Computed values

Cu2InGaTe2Se2 in C2 by r2SCAN+rVV10 and r2SCAN (remark: signs depend on the cell's orientation) => e14 coefficient -0.03 C/m², e16 coefficient 0.01 C/m², e21 coefficient 0.00 C/m², e22 coefficient 0.01 C/m², e23 coefficient -0.03 C/m², e25 coefficient -0.01 C/m²
Ga₉Tl₃O₂S₁₃ in No. 174 by DFT (r2SCAN) => largest electro-optic tensor element r_ij 3.31 pm/V, max. electro-optic FOM (n³r) 42.3 pm/V, largest n³r divided by the dielectric constant along the field 1.96 pm/V
Rh₄InLiO₈ in No. 216, 300 K by DFT (r2SCAN) => size of cubic forces relative to harmonic forces in per cent for classical thermal motion 15, percentage contribution of four-phonon processes to the scattering of heat-carrying phonons 4, percentage contribution of tunneling to thermal conductivity 1
MoTaC in No. 129 by DFT (r2SCAN) => superconducting critical temperature T_c at μ* = 0.10 19 K, superconducting critical temperature T_c at μ* = 0.16 14 K